Computed values

HSE run on In2AlGaS4 [I-42m, no. 121] finished: atomic volume = 23.0 A^3/atom
r²SCAN run on In4GaP2Sb3 [R3m, no. 160], +0.8% biaxial strain in the (0001) plane (remark: without LO-TO splitting) finished: maximum zone-center phonon frequency (no LO-TO splitting) = 309 cm-1
PET-OMAD-S (machine-learned potential) run on TaIr2In [I4/mmm, no. 139] finished: Voigt–Reuss–Hill shear modulus = 105.2 GPa, modulus of elasticity (Hill average) = 276.8 GPa, elastic modulus C11 = 342.8 GPa, elastic modulus C12 = 208.8 GPa, elastic modulus C13 = 187.5 GPa, elastic modulus C33 = 403.1 GPa
HSE run on In3Al4SbAs6 [Cm, no. 8] finished: conduction-band effective mass = 0.09 mₑ
r2SCAN+D3(BJ) run on HfZrTiTe3S3 [P1] finished: mass per unit volume = 5.607 g/cm^3, mean distance to the closest neighbouring atom = 2.582 angstrom, lattice parameter a = 6.467 angstrom, length of lattice vector b = 6.469 angstrom, c lattice constant = 7.308 angstrom, average distance between S and its 3 nearest neighbours = 2.501 angstrom
PET-MAD-S 1.6 (machine-learned potential) run on Si2CSn [Fmm2, no. 42] finished: formation energy from the elements = 0.40 eV per atom
BLYP run on Mg2AuZn3 [R-3m, no. 166] finished: lowest optical-branch frequency at the BZ center (negative for an imaginary mode) = 45.70 cm-1
LDA run on MgLu3O [Pm-3m, no. 221] finished: lowest optical-branch frequency at the BZ center (negative for an imaginary mode) = 99.53 cm-1